## PbCe₄S₈ [C2/m, monoclinic]
r2SCAN+rVV10 results
electrons per atom (filled shells, S 3p): 4.5
band centre from the Fermi level (filled shells, S 3p): -2.42 eV

## La<sub>8</sub>Al [I4/mmm, #139]
DFT (r2SCAN) results
electrons per atom (filled shells, La 5d): 2.3
band centre from the Fermi level (filled shells, La 5d): -0.97 eV
electrons per atom (filled shells, La 4f): 0.1
band centre from the Fermi level (filled shells, La 4f): -0.61 eV
electrons per atom (filled shells, Al 3p): 1.9
band centre from the Fermi level (filled shells, Al 3p): -1.38 eV

## 2H-CuGaO2 [P63/mmc]
DFT (r2SCAN) results
electrons per atom (filled shells, Cu 3d): 9.6
band centre from the valence band top (filled shells, Cu 3d): -1.56 eV
electrons per atom (filled shells, Ga 4s): 0.5
band centre from the valence band top (filled shells, Ga 4s): -7.69 eV
electrons per atom (filled shells, Ga 4p): 0.7
band centre from the valence band top (filled shells, Ga 4p): -5.65 eV

## RbH2PO3 [P21/c]
DFT (r2SCAN) results
electrons per atom (filled shells, Rb 4p): 6.0
band centre from the valence band top (filled shells, Rb 4p): -7.89 eV
electrons per atom (filled shells, H 1s): 0.7
band centre from the valence band top (filled shells, H 1s): -4.34 eV
electrons per atom (filled shells, P 3p): 1.5
band centre from the valence band top (filled shells, P 3p): -4.75 eV

## HgIn<sub>4</sub>I<sub>2</sub>Cl<sub>2</sub> [C2/m, #12]
r2SCAN+rVV10 results
electrons per atom (filled shells, Hg 5d): 9.9
band centre from the valence band top (filled shells, Hg 5d): -7.34 eV
electrons per atom (filled shells, In 5s): 1.8
band centre from the valence band top (filled shells, In 5s): -4.21 eV
electrons per atom (filled shells, In 5p): 1.2
electrons per atom (filled shells, I 5p): 5.2

## Ta2Nb4W [P-1]
DFT (r2SCAN) results
electrons per atom (filled shells, Ta 5d): 4.0
band centre from the Fermi level (filled shells, Ta 5d): -1.78 eV
electrons per atom (filled shells, Nb 4d): 4.3
band centre from the Fermi level (filled shells, Nb 4d): -1.73 eV
electrons per atom (filled shells, W 5d): 4.9
band centre from the Fermi level (filled shells, W 5d): -2.03 eV

## ScRhGe [Ima2]
DFT (r2SCAN) results
electrons per atom (filled shells, Ge 4p): 3.1
band centre from the Fermi level (filled shells, Ge 4p): -3.22 eV

## NiGe2 [Fm-3m]
DFT (r2SCAN) results
electrons per atom (filled shells, Ni 3d): 8.9
band centre from the Fermi level (filled shells, Ni 3d): -2.71 eV
electrons per atom (filled shells, Ge 4s): 1.5
band centre from the Fermi level (filled shells, Ge 4s): -8.99 eV
electrons per atom (filled shells, Ge 4p): 2.7
band centre from the Fermi level (filled shells, Ge 4p): -4.45 eV

## CaCuSn [Pnma, #62]
DFT (r2SCAN) results
electrons per atom (filled shells, Cu 3d): 9.8
band centre from the Fermi level (filled shells, Cu 3d): -3.00 eV
electrons per atom (filled shells, Sn 5s): 1.6
band centre from the Fermi level (filled shells, Sn 5s): -7.41 eV
electrons per atom (filled shells, Sn 5p): 3.8
band centre from the Fermi level (filled shells, Sn 5p): -2.21 eV

## YMgPt<sub>4</sub>Ga<sub>2</sub> [R-3m, #166]
DFT (r2SCAN) results
electrons per atom (filled shells, Ga 4p): 2.4
band centre from the Fermi level (filled shells, Ga 4p): -3.95 eV

## Na2Cu2US4 [C2/m]
DFT (r2SCAN) results
electrons per atom (filled shells, Cu 3d): 9.7
band centre from the valence band top (filled shells, Cu 3d): -2.80 eV
electrons per atom (filled shells, U 6d): 2.5
electrons per atom (filled shells, U 5f): 2.9
band centre from the valence band top (filled shells, U 5f): -1.08 eV
electrons per atom (filled shells, S 3p): 4.8

## YMg<sub>5</sub>Pt [Cmcm, #63]
DFT (r2SCAN) results
electrons per atom (filled shells, Y 4d): 2.5
band centre from the Fermi level (filled shells, Y 4d): -2.05 eV
electrons per atom (filled shells, Pt 5d): 9.3
band centre from the Fermi level (filled shells, Pt 5d): -3.59 eV

## LaCuAl [P-62m, #189]
DFT (r2SCAN) results
electrons per atom (filled shells, Al 3p): 2.3
band centre from the Fermi level (filled shells, Al 3p): -2.29 eV

## Pd<sub>3</sub>AgAu<sub>3</sub> [P6<sub>3</sub>/m, #176]
DFT (r2SCAN) results
electrons per atom (filled shells, Pd 4d): 9.5
band centre from the Fermi level (filled shells, Pd 4d): -1.92 eV
electrons per atom (filled shells, Ag 4d): 9.8
band centre from the Fermi level (filled shells, Ag 4d): -4.06 eV
electrons per atom (filled shells, Au 5d): 9.7
band centre from the Fermi level (filled shells, Au 5d): -3.94 eV

## La<sub>3</sub>Rh<sub>2</sub>Al<sub>4</sub> [C2/m, #12]
DFT (r2SCAN) results
electrons per atom (filled shells, Al 3p): 2.0
band centre from the Fermi level (filled shells, Al 3p): -2.20 eV

## La<sub>2</sub>MgCu [P4/mmm, #123]
DFT (r2SCAN) results
electrons per atom (filled shells, La 5d): 2.6
band centre from the Fermi level (filled shells, La 5d): -1.55 eV
electrons per atom (filled shells, La 4f): 0.1
band centre from the Fermi level (filled shells, La 4f): -1.14 eV
electrons per atom (filled shells, Cu 3d): 9.7
band centre from the Fermi level (filled shells, Cu 3d): -3.08 eV

## CaHg4F10 [I4/m]
DFT (r2SCAN) results
electrons per atom (filled shells, Hg 5d): 9.9
band centre from the valence band top (filled shells, Hg 5d): -3.25 eV
electrons per atom (filled shells, F 2p): 5.7
band centre from the valence band top (filled shells, F 2p): -2.04 eV

## La<sub>2</sub>Ni<sub>4</sub>AgSn<sub>3</sub> [P-4m2, #115]
DFT (r2SCAN) results
electrons per atom (filled shells, Ag 4d): 9.8
band centre from the Fermi level (filled shells, Ag 4d): -5.02 eV
electrons per atom (filled shells, Sn 5s): 1.4
band centre from the Fermi level (filled shells, Sn 5s): -7.74 eV
electrons per atom (filled shells, Sn 5p): 3.0
band centre from the Fermi level (filled shells, Sn 5p): -2.72 eV

## La<sub>6</sub>Sb<sub>4</sub>O<sub>12</sub>Se<sub>3</sub> [Fd-3m, #227]
DFT (r2SCAN) results
electrons per atom (filled shells, Sb 5p): 1.6
band centre from the valence band top (filled shells, Sb 5p): -4.92 eV
electrons per atom (filled shells, O 2p): 4.8
band centre from the valence band top (filled shells, O 2p): -4.42 eV
electrons per atom (filled shells, Se 4p): 4.8
band centre from the valence band top (filled shells, Se 4p): -2.17 eV

## ScMgPd4Ga2 [P4/mmm]
DFT (r2SCAN) results
electrons per atom (filled shells, Sc 3d): 1.7
band centre from the Fermi level (filled shells, Sc 3d): -2.98 eV
electrons per atom (filled shells, Pd 4d): 9.4
band centre from the Fermi level (filled shells, Pd 4d): -3.56 eV
electrons per atom (filled shells, Ga 4s): 1.2
band centre from the Fermi level (filled shells, Ga 4s): -7.06 eV

## Sc4Rh5In [P4/mmm]
DFT (r2SCAN) results
electrons per atom (filled shells, Sc 3d): 1.8
band centre from the Fermi level (filled shells, Sc 3d): -2.65 eV
electrons per atom (filled shells, Rh 4d): 8.4
band centre from the Fermi level (filled shells, Rh 4d): -2.79 eV
electrons per atom (filled shells, In 5s): 1.0
band centre from the Fermi level (filled shells, In 5s): -6.80 eV

## In3CrF6 [P4/mnc]
r2SCAN+U results
electrons per atom (filled shells, In 5s): 1.8
band centre from the valence band top (filled shells, In 5s): -2.03 eV
electrons per atom (filled shells, In 5p): 0.5
band centre from the valence band top (filled shells, In 5p): -4.30 eV
electrons per atom (filled shells, Cr 3d): 3.9
band centre from the valence band top (filled shells, Cr 3d): -2.88 eV

## Sc<sub>6</sub>Ag<sub>5</sub>Zn [Cmmm, #65]
DFT (r2SCAN) results
electrons per atom (filled shells, Sc 3d): 1.9
band centre from the Fermi level (filled shells, Sc 3d): -1.73 eV
electrons per atom (filled shells, Ag 4d): 9.7
band centre from the Fermi level (filled shells, Ag 4d): -5.38 eV
electrons per atom (filled shells, Zn 3d): 9.9
band centre from the Fermi level (filled shells, Zn 3d): -7.20 eV

## Ca6Sn2NH [Fm-3m]
DFT (r2SCAN) results
electrons per atom (filled shells, Sn 5s): 1.7
band centre from the valence band top (filled shells, Sn 5s): -6.61 eV
electrons per atom (filled shells, Sn 5p): 4.5
band centre from the valence band top (filled shells, Sn 5p): -1.14 eV
electrons per atom (filled shells, N 2p): 4.9
band centre from the valence band top (filled shells, N 2p): -2.61 eV

## CaLaBiFeO<sub>6</sub> [Pc, #7]
r2SCAN+U results
electrons per atom (filled shells, La 5d): 1.2
band centre from the Fermi level (filled shells, La 5d): -3.86 eV
electrons per atom (filled shells, La 4f): 0.2
band centre from the Fermi level (filled shells, La 4f): -2.99 eV
electrons per atom (filled shells, Bi 6s): 1.4
band centre from the Fermi level (filled shells, Bi 6s): -9.08 eV

## Ca<sub>3</sub>Ni<sub>7</sub>Sn<sub>2</sub> [R-3m, #166]
DFT (r2SCAN) results
electrons per atom (filled shells, Ni 3d): 9.0
band centre from the Fermi level (filled shells, Ni 3d): -1.68 eV
electrons per atom (filled shells, Sn 5s): 1.5
band centre from the Fermi level (filled shells, Sn 5s): -8.15 eV
electrons per atom (filled shells, Sn 5p): 3.2
band centre from the Fermi level (filled shells, Sn 5p): -3.86 eV

## Rb2NaAmCl6 [C2/m]
r2SCAN+rVV10 results
electrons per atom (filled shells, Rb 4p): 6.0
band centre from the valence band top (filled shells, Rb 4p): -9.99 eV
electrons per atom (filled shells, Am 6d): 1.9
electrons per atom (filled shells, Am 5f): 6.2
band centre from the valence band top (filled shells, Am 5f): -0.65 eV
electrons per atom (filled shells, Cl 3p): 5.6

## Ti<sub>3</sub>VIn<sub>2</sub>C<sub>2</sub> [P3m1, #156]
DFT (r2SCAN) results
electrons per atom (filled shells, In 5p): 2.3
band centre from the Fermi level (filled shells, In 5p): -3.09 eV
electrons per atom (filled shells, C 2p): 3.4
band centre from the Fermi level (filled shells, C 2p): -3.83 eV

## CaPd<sub>3</sub>B [Cmcm, #63]
DFT (r2SCAN) results
electrons per atom (filled shells, Pd 4d): 9.3
band centre from the Fermi level (filled shells, Pd 4d): -3.50 eV
electrons per atom (filled shells, B 2p): 2.6
band centre from the Fermi level (filled shells, B 2p): -4.27 eV

## Sr<sub>2</sub>LuRhO<sub>6</sub> [P2<sub>1</sub>/c, #14]
DFT (r2SCAN) results
electrons per atom (filled shells, Lu 5d): 1.4
band centre from the Fermi level (filled shells, Lu 5d): -3.38 eV
electrons per atom (filled shells, Lu 4f): 14
band centre from the Fermi level (filled shells, Lu 4f): -2.46 eV
electrons per atom (filled shells, Rh 4d): 6.7
band centre from the Fermi level (filled shells, Rh 4d): -4.39 eV

## Y2IrIn [P4/mmm]
DFT (r2SCAN) results
electrons per atom (filled shells, In 5p): 2.3
band centre from the Fermi level (filled shells, In 5p): -2.16 eV

## SrGeRuO6 [P-31c]
DFT (r2SCAN) results
electrons per atom (filled shells, Ge 4s): 0.6
band centre from the valence band top (filled shells, Ge 4s): -7.34 eV
electrons per atom (filled shells, Ge 4p): 0.9
band centre from the valence band top (filled shells, Ge 4p): -4.85 eV
electrons per atom (filled shells, Ru 4d): 5.4
band centre from the valence band top (filled shells, Ru 4d): -4.64 eV